Compound; Space group; Case; Theory; Remark; Result
RhCo₂(10-10) surface; P-3m1, #164; d_slab = 4.5 Å; PBE; -; "mean distance to the nearest neighbour 2.422 Å; distance between the film's outermost nuclei 3.290 Å; shortest distance between two atoms 2.368 Å"
SrHfRu₄Si₄(010) surface; C2/m, #12; d_slab = 8.3 Å; PBEsol; -; "mean distance to the nearest neighbour 2.463 Å; distance between the film's outermost nuclei 6.933 Å; shortest distance between two atoms 2.311 Å"
LiAgCo₂O₄(010) surface; C2/m, #12; d_slab = 4.3 Å; PBEsol; -; "mean distance to the nearest neighbour 1.875 Å; distance between the film's outermost nuclei 3.301 Å; shortest distance between two atoms 1.799 Å"
2H-WSSe; P6₃mc, #186; free-standing 2D crystal, N = 2 layers; r2SCAN+D3(BJ); -; "mean distance to the nearest neighbour 2.451 Å; height between the outermost atoms 9.619 Å; mean spacing of the layers 6.391 Å"
In₃PAsSb(100) surface; Imm2, #44; d_slab = 6.5 Å; LDA; -; "mean distance to the nearest neighbour 2.598 Å; distance between the film's outermost nuclei 5.109 Å; shortest distance between two atoms 2.526 Å"
t-hafnium oxide(100) surface; -; d_slab = 3.6 Å; PBE; -; "mean distance to the nearest neighbour 1.989 Å; distance between the film's outermost nuclei 1.883 Å; shortest distance between two atoms 1.989 Å"
Be₃ZnO₄(110) surface; Amm2, #38; d_slab = 5.1 Å; PBEsol; -; "mean distance to the nearest neighbour 1.581 Å; distance between the film's outermost nuclei 4.707 Å; shortest distance between two atoms 1.527 Å"
LiPd₂Sn(110) surface; Fm-3m, #225; d_slab = 9.0 Å; PBE; -; "mean distance to the nearest neighbour 2.671 Å; distance between the film's outermost nuclei 7.008 Å; shortest distance between two atoms 2.584 Å"
ordered Cd₀.₈Zn₀.₂Te(100) surface; Imm2, #44; d_slab = 4.6 Å; PBE; -; "mean distance to the nearest neighbour 2.715 Å; distance between the film's outermost nuclei 2.939 Å; shortest distance between two atoms 2.592 Å"
TiMoN₂(10-10) surface; P-3m1, #164; d_slab = 9.8 Å; PBEsol; -; "mean distance to the nearest neighbour 2.073 Å; distance between the film's outermost nuclei 8.586 Å; shortest distance between two atoms 1.965 Å"
Al₂CoCu(110) surface; P4/mmm, #123; d_slab = 8.0 Å; PBEsol; -; "mean distance to the nearest neighbour 2.437 Å; distance between the film's outermost nuclei 6.247 Å; shortest distance between two atoms 2.352 Å"
Co₃NiCu₂(100) surface; C2/m, #12; d_slab = 8.3 Å; PBE; -; "mean distance to the nearest neighbour 2.452 Å; distance between the film's outermost nuclei 6.379 Å; shortest distance between two atoms 2.426 Å"
lead(IV) sulfide(100) surface; I4/mcm, #140; d_slab = 9.1 Å; PBEsol; -; "mean distance to the nearest neighbour 2.367 Å; distance between the film's outermost nuclei 7.234 Å; shortest distance between two atoms 2.067 Å"
ordered Ga₀.₅Al₀.₅P₀.₅Sb₀.₅(11-20) surface; R3m, #160; d_slab = 6.2 Å; PBE; -; "mean distance to the nearest neighbour 2.445 Å; distance between the film's outermost nuclei 4.961 Å; shortest distance between two atoms 2.349 Å"
Ti₄CN₃(110) surface; P4/mmm, #123; d_slab = 10.6 Å; PBEsol; -; "mean distance to the nearest neighbour 2.062 Å; distance between the film's outermost nuclei 8.652 Å; shortest distance between two atoms 1.986 Å"
CdGeI4; Pm; sheet, 1 layer; PBE+D3(BJ); -; "mean distance to the nearest neighbour 3.006 Å; height between the outermost atoms 3.526 Å; lattice constant a 4.236 Å; lattice constant b 7.308 Å"
GeBi2Se4; R3m; sheet, 2 layers; rev-vdW-DF2; -; "mean distance to the nearest neighbour 2.837 Å; height between the outermost atoms 23.83 Å; mean spacing of the layers 13.22 Å"
GeSb2Se4; R3m; sheet, 2 layers; rev-vdW-DF2; -; "mean distance to the nearest neighbour 2.778 Å; height between the outermost atoms 23.63 Å; mean spacing of the layers 13.19 Å"
Hg₃Li(0001) surface; P6₃/mmc, #194; d_slab = 12.0 Å; PBE; -; "mean distance to the nearest neighbour 3.049 Å; distance between the film's outermost nuclei 10.11 Å; shortest distance between two atoms 2.916 Å"
ditantalum silicide(101) surface; I4/mcm, #140; d_slab = 3.9 Å; PBE; -; "mean distance to the nearest neighbour 2.595 Å; distance between the film's outermost nuclei 2.413 Å; shortest distance between two atoms 2.520 Å"
AuCuSb₂; -; (10-10) surface slab, about 11 Å thick, with silver in place of the outermost antimony; PBE; -; "mean distance to the nearest neighbour 2.659 Å; height between the outermost atoms 8.963 Å; distance from a replaced site to the nearest atom of the rest of the film 2.630 Å"
TiCrCN(11-20) surface; R3m, #160; d_slab = 8.9 Å; PBEsol; not the ground state; "mean distance to the nearest neighbour 1.914 Å; distance between the film's outermost nuclei 7.455 Å; shortest distance between two atoms 1.762 Å"
B20 PtAl(001) surface; P2₁3, #198; d_slab = 12.2 Å; r2SCAN; -; "mean distance to the nearest neighbour 2.547 Å; distance between the film's outermost nuclei 10.43 Å; shortest distance between two atoms 2.499 Å"
TiW₆(110) surface; C2/m, #12; d_slab = 13.0 Å; PBEsol; -; "mean distance to the nearest neighbour 2.639 Å; distance between the film's outermost nuclei 12.02 Å; shortest distance between two atoms 2.514 Å"
NbPS(001) surface; Immm, #71; d_slab = 17.8 Å; PBEsol; -; "mean distance to the nearest neighbour 2.439 Å; distance between the film's outermost nuclei 16.57 Å; shortest distance between two atoms 2.229 Å"
Bi₂SeTe₂; R3m, #160; free-standing 2D crystal, 1-layer slab; rev-vdW-DF2; -; "mean distance to the nearest neighbour 3.033 Å; height between the outermost atoms 7.470 Å; lattice constant a 4.307 Å"
TiO2; P6222; (11-20) surface, 6.7 Å film; r2SCAN; -; "mean distance to the nearest neighbour 1.810 Å; distance between the film's outermost nuclei 4.418 Å; shortest distance between two atoms 1.802 Å"
Pd2Au3Ag; C2/m; (100) surface, 4.6 Å film; r2SCAN; -; "mean distance to the nearest neighbour 2.806 Å; distance between the film's outermost nuclei 2.570 Å; shortest distance between two atoms 2.751 Å"
HfTiN2; P4/mmm; (110) surface, 4.4 Å film; PBEsol; -; "mean distance to the nearest neighbour 2.103 Å; distance between the film's outermost nuclei 2.304 Å; shortest distance between two atoms 2.083 Å"
GeSc₂Te₄(100) surface; I-4m2, #119; d_slab = 8.9 Å; PBE; -; "mean distance to the nearest neighbour 2.812 Å; distance between the film's outermost nuclei 6.943 Å; shortest distance between two atoms 2.713 Å"
TaTiO₄(010) surface; Cmmm, #65; d_slab = 13.6 Å; PBE; -; "mean distance to the nearest neighbour 1.978 Å; distance between the film's outermost nuclei 12.98 Å; shortest distance between two atoms 1.871 Å"
silver chloride(10-10) surface; P6₃mc, #186; d_slab = 10.9 Å; PBEsol; -; "mean distance to the nearest neighbour 2.491 Å; distance between the film's outermost nuclei 8.284 Å; shortest distance between two atoms 2.452 Å"